First-principles data

Calculations on C₁₃H₁₀N₄Te₅ (space group C2) (-1.5% biaxial strain in the (010) plane) with r2SCAN+D4+SOC yield a calculated bandgap of 1.34 eV.
With SevenNet-l3i5 (machine-learned potential), we obtain for AuCuO₄Sr₂ (space group C2/m) an average volume per atom of 15.7 Å³ per atom.
Calculations on Au₆CuFe₂ (space group C2/m) with WC yield a density of states within about 0.2 eV of the Fermi energy of 0.801 states/eV per atom, a spin polarization ratio near the Fermi energy of -65.14 % and a maximum spin magnetic moment on a single atom of 3.079 Bohr magnetons.
With BEEF-vdW, we obtain for Cr₃Ni₂ (space group P4/mmm) (remark: doubtful) a calculated bandgap of 0.00 eV.
Calculations on Cd₅Sc₄Zr (space group P4/mmm) with PBEsol+SOC yield a density of states within about 0.2 eV of the Fermi energy of 1.079 states/eV per atom.
With r2SCAN meta-GGA, we obtain for WSO6 (space group Cmmm) a ρ of 5.442 g/cm3, an average nearest-neighbour interatomic distance of 1.687 angstrom, a cell parameter a of 6.944 angstrom, a unit cell dimension b of 11.72 angstrom, a lattice constant c of 7.018 angstrom and a S-site bond length averaged over the 6 nearest neighbours of 1.666 angstrom.
With TASK, we obtain for AgCo₄ (space group I4/m) (on the lattice of IrCo4) a magnetic moment of 1.46 μB/atom.
Calculations on GaHSiSr (space group P3m1) (+1.2% biaxial strain in the (10-10) plane) with GGA-PBEsol yield a strain energy E_s of 1.456 meV/atom and a mean in-plane normal stress in the tension-positive convention of 1.306 GPa.
Calculations on C₇H₆N₄Se (space group P1̄) with TASK (remark: doubtful) yield a CBM effective mass of 5.19 m₀.
With GGA-PBEsol, we obtain for Cu₂S₂Se₂TiZn (space group Aem2) a density of states within about 0.4 eV of the Fermi energy of 0.465 states/eV per atom and an energy per atom referenced to the Fmm2 atomic arrangement of 63.01 meV/atom.
Calculations on Fr₂I₃K (space group P3̄m1) (P3m1 order with 33% unlike pairs) with CAM-B3LYP yield a calculated bandgap of 7.10 eV.
With GGA-PBEsol, we obtain for Pb2Ge3C (space group P3m1) an incompressibility of 56 GPa.
Calculations on FeLa₂LiO₆ (space group R3̄) (-0.75% uniaxial strain along [0001]) with HSE06 hybrid DFT (remark: not the ground state) yield a CBM effective mass of 1.58 m₀.
Calculations on MoTa₆ (space group I4/mmm) (at 3 GPa) with WC yield an average volume per atom of 17.1 Å³ per atom.
With GGA-PBEsol, we obtain for Pd5Al (space group Cmmm) an incompressibility of 196 GPa.
With Stillinger-Weber (force field), we obtain for Cd₅SSe₅Zn (space group P3m1) (-1% biaxial strain in the (0001) plane) an average volume per atom of 25.9 Å³ per atom.